DFT results

intermediate of the gas-phase ligand exchange Ru(dmpd)2 + AlH3 → RuH(dmpd) + AlH2(dmpd), singlet, with both the old and the new bonds; dmpd: 2,4-dimethylpentadienyl by ωB97X-D3(BJ) => S_rel (298 K, 1 bar, separated reactants as zero) -145.1 J/(mol K), internuclear distance R(Ru–Al) of the additional bond between the two reactant fragments 2.96 angstrom, Ru-Al Mayer bond order (extra bond between the reactants) 0.26, total Hirshfeld charge of the reactant 1 fragment 0.20 e
gas-phase dissociative electron attachment e⁻ + SiEt3 → SiEt2 + C2H5⁻ by CCSD(T)//ωB97X-D3(BJ) (remark: not checked against measurements) => thermochemical threshold at 0 K 2.72 eV
amorphous Si46N32C26H28 (SiCN:H, [H] = 21 at.%), one CO molecule, single-cell bottleneck, center-to-nearest-atom distance 1.66 Å in the pristine glass, closest approach 1.96 Å between C and H, evaluated at the transition state by r2SCAN+rVV10 (remark: the glass is a bond-switching model; for the intact gas, which may also react with the glass; the gas reacts beyond the saddle) => highest harmonic vibrational wavenumber of the guest in the rigid glass 2110 1/cm, 2nd highest harmonic vibrational wavenumber of the guest in the rigid glass 350 1/cm, 3rd highest guest harmonic frequency in the frozen-host approximation 290 1/cm, harmonic vibrational frequency of the guest's 4th highest mode with the glass atoms frozen 240 1/cm, harmonic vibrational frequency of the guest's 5th highest mode with the glass atoms frozen 230 1/cm
TaN in P-6m2, free-standing 1.76 nm thick (11-20) film, 12 atomic layers, 300 K, current along [1-100] by r2SCAN (remark: not checked against measurements; magnetic here, unlike the bulk, perhaps spuriously) => ballistic electrical conductance per unit transverse length 2.41 G₀/nm, ballistic conductance per unit cross-sectional area 0.106 ×10¹⁵ S/m², Sharvin conductance per unit area relative to the bulk value 2.96, conductivity relative to bulk at the same constant relaxation time 1.70, relative contribution of the majority spin channel to the total ballistic conductance 55 %
gas-phase reaction Pt(PMe3)4 → Pt(PMe3)3 + PMe3 by a collision-limit estimate on ωB97M-V//PBE0-D3(BJ) (remark: not checked against measurements) => log10 k∞ (s⁻¹), upper bound, 200 °C 9.2, log10 k∞ (s⁻¹), upper bound, 300 °C 11.2, log10 k∞ (s⁻¹), upper bound, 400 °C 12.6
beta-Si3N4, pair made of interstitial H and a Ge-on-Si substitution, charge 0, spin 1/2, about Cs symmetry, nucleus: N with 2 Si at 1.72 to 1.73 Å and 1 Ge at 1.88 Å, 1.88 Å from the atom with the most spin, mean of 2 alike by DD-PBE0 on HSE06 geometries (remark: this charge is never the stable one) => a_iso(¹⁴N) 10.5 MHz, b(¹⁴N) in A∥ = a + 2b 4.22 MHz, ¹⁴N nuclear quadrupole coupling constant -2.42 MHz, integrated spin magnetization in the atom's Voronoi volume 0.076 electrons
reaction Me-amd* + O* → CH3NC(CH3)NCH2* + OH* on Ru(0001), Me-amd: N,N'-dimethylacetamidinate by rev-vdW-DF2 (remark: this method missed its lab check) => reaction barrier referenced to the separately adsorbed reactants 1.34 eV
bare Si(100), with buckled dimers (p(2×2)), reaction Ge2H6 → GeH3* + GeH3*, 1.18 nm² cell, gas at 10 Pa by transition-state theory on r2SCAN+rVV10 (remark: this method missed its lab check on sticking probabilities; a lower path may exist; other bonds change too; with estimated vibrations) => log10(r_net / s⁻¹) per site at 150 °C, competing reactions neglected 0.5, log10(r_net / s⁻¹) per site at 250 °C, competing reactions neglected 0.8, log10(r_net / s⁻¹) per site at 350 °C, competing reactions neglected 1.0, log10(r_net / s⁻¹) per site at 450 °C, competing reactions neglected 1.2
reaction Al(dmap)I* → Al(dmap)* + I* on Al-terminated θ-CuAl2(001), dmap: 1-dimethylamino-2-propoxide by harmonic transition-state theory on r2SCAN+rVV10//rev-vdW-DF2 (remark: the same calculation in rev-vdW-DF2 missed its lab check on barriers; a lower minimum than the products' lies just after the saddle) => log10 of the reverse rate constant in s⁻¹ at 300 °C, per site at unit coverages 10.4
amorphous indium zinc oxide (5:1 In:Zn) with one O replaced by F, O position with first-shell In at 2.10, 2.11, 2.15 Å in the undefected host, EF at the CB minimum, (1/2)F2 and (1/2)O2 as energy references by DD-PBE0 (remark: a learned potential made the glass; not checked against measurements; one site in one model; may include the glass's own relaxation; the ion has left its site, so it's more like an interstitial near a neutral vacancy) => formation energy in charge state -1 0.74 eV
amorphous In-Zn mixed oxide with a molar In-to-Zn ratio of 1:3, Zn atom (bonded to 4 O; 3.63 Å from the defect) at interstitial H (charge -1; as a hydroxyl; nearest metals Zn at 2.2 Å, Zn at 2.4 Å, Zn at 2.4 Å, Zn at 2.4 Å and Zn at 2.4 Å) by LAK on r2SCAN geometries (remark: such values missed their lab check; a learned potential made the glass; it may ionize in a larger cell; metals trap two of the electrons, and in HSE06 such forms are almost never as stable as charge +1) => ⁶⁷Zn C_Q 16.6 MHz
clean Cu(110), etch step NF3(g) → F (on 2 Cu) + NF2 (on 2 Cu) (NF3 breaking its N-F bond), cell area 1.08 nm² by RPBE//r2SCAN+rVV10 (remark: not checked against measurements) => activation energy from the adsorbed state 0.13 eV, transition state energy with respect to the separated reactants 0.45 eV, activation energy of the reverse reaction 2.06 eV, max_(i<j) (Ej − Ei) along the reaction path 0.45 eV
amorphous Al2O3 with 7.2 OH per nm², reaction O-H* + MoCl5 → O-MoCl4* + HCl at a full inhibitor layer of benzotriazole (bound by benzotriazole + OH* → C6H4N3* + H2O; 3.6 per nm²), less one molecule per cell,, 1.11 nm² cell, gas at 10 Pa by transition-state theory on HSE06-D3(BJ)//r2SCAN+rVV10 (remark: not checked against measurements; from a constrained structure, not a true saddle; one patch of a glass that a learned potential made; the slab has a lower form; the true top may be higher; with estimated vibrations) => log10(r_net / s⁻¹) per site at 250 °C, competing reactions neglected 1.8, log10(r_net / s⁻¹) per site at 400 °C, competing reactions neglected 1.0, log10(r_net / s⁻¹) per site at 550 °C, competing reactions neglected 0.4
amorphous Ga-Zn mixed oxide with a molar Ga-to-Zn ratio of 1:2, O atom (bonded to 2 Ga and 1 Zn; 3.49 Å from the defect) at an O vacancy (charge +2; the missing O was bonded to 4 Zn; nearest metals Zn at 2.2 Å, Zn at 2.6 Å, Zn at 3.0 Å, Ga at 3.1 Å and Zn at 3.2 Å) by LAK on r2SCAN geometries (remark: such values missed their lab check; a learned potential made the glass; the sign means little, as η is near 1) => ¹⁷O quadrupole coupling C_Q (eQV_zz/h) -3.54 MHz
electron-impact fragmentation of SbCl2(SH) gas into the cation SbCl(SH)⁺ and the atomic anion Cl⁻ by CCSD(T)//ωB97X-D3(BJ) (remark: not checked against measurements) => thermochemical threshold at 0 K 7.55 eV
Gd-substituted anatase TiO2 with 2 Gd on the Ti sublattice and 1 vacancy on the O sublattice per 16 f.u., most stable arrangement identified, P1 cell fully relaxed at 0 GPa, ideal anatase axis convention with a ≤ b by PBEsol on r2SCAN+rVV10 geometries (remark: this method missed its lab check; the anatase cell is probably only metastable) => electronic dielectric constant along a 5.83, clamped-ion permittivity along the b axis 6.07, ε∞ along c 5.51
bare TiN(100), reaction SiMe2(nBu)(NMe2) → SiMe2(nBu)* + NMe2* (SiMe2(nBu)(NMe2) = butyl(dimethylamino)dimethylsilane), 1.16 nm² cell, gas at 10 Pa by transition-state theory on optB88-vdW//r2SCAN+rVV10 (remark: r2SCAN+rVV10 missed its lab check on sticking probabilities; crowded by its periodic images; the product can fall back, so it assumes a further step that takes 1 s; with estimated vibrations) => log10(r_net / s⁻¹) per site at 150 °C, competing reactions neglected -11.8, log10(r_net / s⁻¹) per site at 250 °C, competing reactions neglected -12.2, log10(r_net / s⁻¹) per site at 350 °C, competing reactions neglected -13.1, log10(r_net / s⁻¹) per site at 450 °C, competing reactions neglected -13.6
3C-SiC in F-43m, Br on C's site, charge +3, no free-carrier scattering, 1e20 defects/cm³ by HSE06 (partly with r2SCAN force constants) + T-matrix and Boltzmann transport (remark: the same calculation in r2SCAN missed its lab check on dopants that give free carriers; may not be converged in the phonon mesh; from a small supercell, whose images affect the defect strongly) => lattice thermal conductivity κL at room temperature in the mass-only approximation for defect scattering 235 W/(m K)
Mo(110), with half a layer of O in threefold hollows (2×1), reaction Ru(dmbd)(CO)3 → Ru(dmbd)(CO)2* + CO* (Ru(dmbd)(CO)3 = tricarbonyl(2,3-dimethylbutadiene)ruthenium), 1.12 nm² cell, gas at 10 Pa by transition-state theory on optB88-vdW//r2SCAN+rVV10 (remark: r2SCAN+rVV10 missed its lab check on sticking probabilities; the product is barely a minimum) => log10 of the rate constant of the reverse reaction in s⁻¹ at 250 °C 12.5
amorphous In-Ga-Zn oxide (In:Ga:Zn = 1:3:6), O atom (bonded to 1 Ga and 3 Zn at 1.91 to 2.23 Å), defect-free, quenched sample 2 by r2SCAN (remark: such values missed their lab check; a learned potential made the glass) => ¹⁷O quadrupole coupling C_Q (eQV_zz/h) 1.51 MHz, EFG asymmetry parameter η 0.08
methylated amorphous SiO2 with 2.8 Si-CH3/nm² and 1.4 OH/nm² (model of SiOCH), reaction O-H* + RuCpEt(CO)2 → O-Ru(C5H5)(CO)2* + C2H6 (RuCpEt(CO)2 = dicarbonyl(cyclopentadienyl)(ethyl)ruthenium) at a full inhibitor layer of (dimethylamino)trimethylsilane (bound by SiMe3(NMe2) + H* → SiC3H9* + C2H7N; 0.7 per nm²), A = 1.45 nm², P = 10 Pa by transition-state theory on HSE06-D3(BJ)//r2SCAN+rVV10 (remark: not checked against measurements; a higher saddle may lie on the way; an unconfirmed saddle; one patch of a glass that a learned potential made; the slab may have a lower form; with estimated vibrations) => log10(r_net / s⁻¹) per site at 150 °C, competing reactions neglected -28.5, log10(r_net / s⁻¹) per site at 250 °C, competing reactions neglected -23.3, log10(r_net / s⁻¹) per site at 350 °C, competing reactions neglected -19.8
MeSH adsorbed on bare β-Mo2N(001), molecular adsorption, coverage 0.69 nm⁻² by r2SCAN+rVV10 (remark: the surface is metastable, as it has a lower form; at best metastable, as a reacted form is lower in r2SCAN+rVV10) => shortest bond from adsorbate S to surface Mo 2.50 angstrom, maximum change in S–C bond length upon adsorption 0.010 angstrom, maximum change in S–H bond length upon adsorption 0.008 angstrom, maximum change in C–H bond length upon adsorption 0.005 angstrom
C at the coherently matched interface of an h-BN bilayer with Cu(111), most stable interstitial site, solute density one per 0.66 nm², cells matched 1:1 at the surfaces, in-plane twist 0°, BN strains 0.7% and 0.7% by r2SCAN+rVV10 (remark: not checked against measurements; an idealized interface, with no sites tried inside the BN) => ΔE_seg from a bulk Cu interstitial site (negative = attractive) -0.27 eV
SiF adsorbed on Co/Si-terminated CoSi(100), A = 1.17 nm² by r2SCAN+rVV10//rev-vdW-DF2 (remark: not checked against measurements; the slab's lower magnetic state isn't used) => ΔEf per adsorbate at θ = 11.9 nm⁻² (ref. HF(g), SiH4(g), H2(g)) -1.70 eV, ΔEf per adsorbate at θ = 12.8 nm⁻² (ref. HF(g), SiH4(g), H2(g)) -1.59 eV, ΔEf per adsorbate at θ = 15.4 nm⁻² (ref. HF(g), SiH4(g), H2(g)) -1.33 eV